amorphous In2O3, In atom (neighbours O at 2.14, 2.15, 2.16, 2.18 and 2.34 Å; H at 1.96 Å; nearest metal In at 3.25 Å; 1.96 Å from the defect) at an O vacancy holding two H (charge +2; as one H on metal and a hydroxyl; the missing O was bonded to 4 In; nearest metals In at 2.1 Å, In at 2.1 Å, In at 2.4 Å, In at 2.6 Å and In at 3.5 Å); r²SCAN ΔSCF (remark: not checked against measurements; a learned potential made the glass; without the cell's charged background, about 0.2 eV higher per unit of positive charge); In 3d chemical shift in binding energy, referenced to the average of all In sites in the defect-free film 0.29 eV
amorphous phase of In-Ga-Zn-O with 2:3:1 cation stoichiometry, In atom (with a share of the trapped electrons; neighbours O at 2.17, 2.21, 2.22, 2.23 and 2.30 Å; nearest metal Ga at 2.84 Å; 1.88 Å from the defect) at an O vacancy (charge 0; the missing O was bonded to 1 In and 2 Ga; nearest metals Ga at 1.5 Å, In at 1.9 Å, Ga at 2.4 Å, Ga at 3.3 Å and Ga at 3.7 Å); HSE06 ΔSCF on r²SCAN geometries (remark: not checked against measurements; a learned potential made the glass); In 3d chemical shift in binding energy, referenced to the average of all In sites in the defect-free film -0.49 eV